With WC, we obtain for CaMgPd2Ge2 (P-3m1, No. 164) a D(E) averaged from about 0.2 eV below to about 0.2 eV above E_F of 0.430 states/eV per atom.
Calculations on GeNb3C3Sn (Pmm2, No. 25) (+1.5% biaxial strain parallel to (001), zero out-of-plane strain) with HSE12s yield a D(E) averaged from about 0.2 eV below to about 0.2 eV above E_F of 0.381 states/eV per atom.
Calculations on CaAu2Ge2 (I4/mmm, No. 139) with r2SCAN-L yield a D(E) averaged from about 0.2 eV below to about 0.2 eV above E_F of 0.305 states/eV per atom.
With rVV10, we obtain for MoSSe (P21/m, No. 11) a D(E) averaged from about 0.2 eV below to about 0.2 eV above E_F of 0.296 states/eV per atom.
With GGA-PBEsol, we obtain for DyIrSi3 (I4mm, No. 107) a D(E) averaged from about 0.2 eV below to about 0.2 eV above E_F of 1.612 states/eV per atom, a spin polarisation in the vicinity of the Fermi level of -84.81 % and a largest on-site spin moment of 4.660 μ_B. When it is measured, the ordered moment is 8.7 μB (for Dy, average moment, incommensurate modulated structure, 161Dy Mossbauer).
With r²SCAN, we obtain for Hf2ZrVN4 (Pmm2, No. 25) (at the lattice parameters of Hf2ZrTaN4) a D(E) averaged from about 0.2 eV below to about 0.2 eV above E_F of 0.464 states/eV per atom.
With r²SCAN, we obtain for RhPt2Sn (P4/mmm) (-2.4% uniaxial strain along [110]) a D(E) averaged from about 0.2 eV below to about 0.2 eV above E_F of 0.648 states/eV per atom, an average Fermi velocity of 3.080 10⁵ m/s, a strain energy of 8.885 meV atom⁻¹ and a tension-positive uniaxial stress of -7.718 GPa.
Calculations on VInO2 (R-3m, No. 166) with rMS-RPBEl (remark: doubtful: the cells may be in different spin or electronic states, so their differences needn't come from the stated change) yield a D(E) averaged from about 0.2 eV below to about 0.2 eV above E_F of 0.523 states/eV per atom and an average Fermi velocity of 2.292 10⁵ m/s.
Calculations on LiCu2BiS4 (I-42m, No. 121) with r²SCAN yield a D(E) averaged from about 0.2 eV below to about 0.2 eV above E_F of 0.422 states/eV per atom.
With DFT-LDA, we obtain for Hg5SSe4 (I4/mmm, No. 139) a D(E) averaged from about 0.2 eV below to about 0.2 eV above E_F of 0.481 states/eV per atom.
With GGA-PBEsol, we obtain for ReCoB2 (Amm2, No. 38) a D(E) averaged from about 0.2 eV below to about 0.2 eV above E_F of 0.553 states/eV per atom, an average Fermi velocity of 2.851 10⁵ m/s, a Voigt–Reuss–Hill shear modulus of 140.4 GPa, an E_VRH of 371.1 GPa, a Poisson's ratio ν_H in the Hill approximation of 0.321 and a longitudinal wave velocity of the polycrystalline aggregate of 6.526 km s⁻¹.
Calculations on Cu2HgSnSTe3 (Cm, No. 8) (at p = 1.5 GPa) with GGA-PBEsol yield a D(E) averaged from about 0.2 eV below to about 0.2 eV above E_F of 0.077 states/eV per atom.
With mBEEF, we obtain for TiMoGe (P4/nmm, No. 129) a D(E) averaged from about 0.2 eV below to about 0.2 eV above E_F of 0.696 states/eV per atom.
With GGA-PBEsol, we obtain for CoNiAg4 (P4/mmm) a D(E) averaged from about 0.2 eV below to about 0.2 eV above E_F of 0.868 states/eV per atom, a spin polarisation in the vicinity of the Fermi level of -44.20 %, a Voigt–Reuss–Hill shear modulus of 46.79 GPa, an E_VRH of 126.6 GPa, a C11 of 229.0 GPa and a C12 of 86.20 GPa.
With rev-vdW-DF2, we obtain for HfMoSn (I4/mmm, No. 139) a D(E) averaged from about 0.2 eV below to about 0.2 eV above E_F of 0.762 states/eV per atom.
With r²SCAN, we obtain for TiTaCu2 (P-6m2, No. 187) a D(E) averaged from about 0.2 eV below to about 0.2 eV above E_F of 0.986 states/eV per atom, an intraband plasma frequency ω_p (isotropic average) of 4.494 eV, a Drude plasma frequency for light polarized in the basal plane of 4.319 eV, a c-axis unscreened plasma energy of 4.824 eV, a direction-averaged ρλ of 9.342 10⁻¹⁶ Ω m² and an in-plane ρλ product of 9.762 10⁻¹⁶ Ω m².
Calculations on WOF3 (Cmcm) (+1.6% biaxial strain in the (100) plane) with rVV10 yield a D(E) averaged from about 0.2 eV below to about 0.2 eV above E_F of 0.889 states/eV per atom, a strain energy of 8.051 meV atom⁻¹ and an average of the two in-plane principal stresses (tension taken as positive) of 5.963 GPa.
Calculations on Ta2ZnAl (Amm2, No. 38) with HSE yield a D(E) averaged from about 0.2 eV below to about 0.2 eV above E_F of 0.350 states/eV per atom, an average Fermi velocity of 4.711 10⁵ m/s, a Voigt–Reuss–Hill shear modulus of 67.65 GPa, an E_VRH of 178.8 GPa, a Poisson's ratio ν_H in the Hill approximation of 0.322 and a longitudinal wave velocity of the polycrystalline aggregate of 4.724 km s⁻¹.
With r2SCAN+rVV10+SOC, we obtain for CaRh2TlSi (I4mm) (at 5 GPa) a D(E) averaged from about 0.2 eV below to about 0.2 eV above E_F of 0.384 states/eV per atom.
Calculations on Pd2Cu3In (P-62m) with GGA-PBEsol yield a D(E) averaged from about 0.2 eV below to about 0.2 eV above E_F of 0.373 states/eV per atom, a Voigt–Reuss–Hill shear modulus of 46.07 GPa, an E_VRH of 124.3 GPa, a C11 of 190.8 GPa, a C12 of 116.4 GPa and a C13 of 91.24 GPa.
With r²SCAN, we obtain for NiCu3Ag2 (P-3m1, No. 164) (+2% [0001] uniaxial strain, lateral dimensions fixed) a D(E) averaged from about 0.2 eV below to about 0.2 eV above E_F of 0.451 states/eV per atom, a strain energy of 3.718 meV atom⁻¹ and a tension-positive uniaxial stress of 4.092 GPa.
With HSE, we obtain for Ti2S3Te (P3m1, No. 156) a D(E) averaged from about 0.2 eV below to about 0.2 eV above E_F of 0.259 states/eV per atom.
Calculations on LiIn2BiS2 (I-4m2, No. 119) with GGA-PBEsol yield a D(E) averaged from about 0.2 eV below to about 0.2 eV above E_F of 0.156 states/eV per atom, a Voigt–Reuss–Hill shear modulus of 12.24 GPa, an E_VRH of 32.83 GPa, a C11 of 66.75 GPa, a C12 of 32.71 GPa and a C13 of 31.15 GPa.
Calculations on Sc2Ru3Ir (R-3m, No. 166) with HSE yield a D(E) averaged from about 0.2 eV below to about 0.2 eV above E_F of 0.558 states/eV per atom, a Voigt–Reuss–Hill shear modulus of 64.60 GPa, an E_VRH of 176.4 GPa, a C11 of 318.1 GPa, a C12 of 183.6 GPa and a C13 of 168.8 GPa.